Computed values

PET-MAD, harmonic (on a structure that the potential relaxed and DFT didn't) gives the Ca-Ni-Al compound CaNi₃Al₂ (space group P6/mmm) (element: Ca) a lowest Γ-point optical phonon frequency from a machine-learned potential (negative if imaginary) of 92 1/cm, a highest zone-centre mode wavenumber from an ML force field neglecting LO/TO splitting of 375 1/cm, a lowest phonon frequency at cell-doubling wavevectors from a machine-learning potential (negative if imaginary) of 71 1/cm, a frequency of the most unstable phonon mode with a machine-learned interatomic potential (negative, or 0 if all modes are stable) of 0 1/cm, a highest phonon wavenumber calculated with a machine-learning force field of 386 1/cm and an average phonon frequency from a machine-learning interatomic potential of 212 1/cm. r²SCAN+U gives silver iron chromium fluoride (AgFeCrF₇) (space group Cc) a magnetic moment per atom of 0.00 μB per atom. r²SCAN+rVV10 predicts that Na2TiTeO6 (space group R3) has a D_calc of 4.33 g cm⁻³, a signed distance to the hull of all other phases (positive above) of -41 meV atom⁻¹ and a cohesive energy per atom of 4.85 eV/atom. a learned potential, which relaxed it where DFT didn't predicts that LiGaSn (space group P63mc) has a MLIP equilibrium volume V_0 of 20.85 Å^3/atom, a formation energy E_f from a purely MLIP-based relaxation of -0.267 eV/atom and an energy above hull after MLIP-only relaxation of 29 meV atom⁻¹.